DFT results

amorphous SiO2 surface with a coverage of 4.1 OH/nm², etch step (*O)2SiF2 + CH3F(g) → (*O)SiF3 + *OCH3 (CH3F breaking the Si-O back bond; once the site has reacted with 1 HF), at the Si that starts bonded to F at 1.57, F at 1.58, O at 1.60 and O at 1.61 Å, whose 1.61 Å bond breaks, 1.45 nm² cell
functional: r2SCAN+rVV10
remark: one patch of a glass that a learned potential made; one site of one small amorphous model; the surface is metastable, as it has a lower form
Δμ⊥ per cell (initial surface → adsorbed products, outward positive): 0.05 e Å

(111)-oriented germanium in which every top surface atom carries one Br atom, etch step (*Ge)3GeBr + HBr(g) → (*Ge)2GeBr2 + *GeH (HBr breaking the Ge-Ge back bond), 1.25 nm² cell
functional: r2SCAN+rVV10
out-of-plane dipole change per cell at the transition state (relative to the surface before reaction, positive outwards): 0.05 e Å
q_Hirshfeld(reacting Br, TS): 0.06 e
q_Hirshfeld(reacting H, TS): -0.02 e
Δμ⊥ per cell (initial surface → adsorbed products, outward positive): 0.01 e Å

(0001)-oriented β-Si3N4 covered by OH and NH species at respective areal densities of 6.0 and 6.0 per nm², etch step (*N)SiF3 + HF(g) → *NH + SiF4(g) (HF breaking the last Si-N back bond; once the site has reacted with 2 HF), 1.50 nm² cell
functional: r2SCAN+rVV10
remark: the reference surface relaxed to a lower form; the surface is metastable, as it has a lower form
Δμ⊥ per cell (outward positive, post-step minus pre-step surface, any gas product gone): 0.26 e Å

(110)-oriented silicon in which every top surface atom carries one H atom, etch step (*Si)(*SiH)2SiCl + H2O(g) → (*Si)(*SiH)SiCl(OH) + *SiH2 (H2O breaking the Si-Si chain bond), 1.25 nm² cell
functional: r2SCAN+rVV10
out-of-plane dipole change per cell at the transition state (relative to the surface before reaction, positive outwards): 0.07 e Å
q_Hirshfeld(reacting O, TS): -0.21 e
q_Hirshfeld(reacting H, TS): 0.01 e
Δμ⊥ per cell (initial surface → adsorbed products, outward positive): 0.12 e Å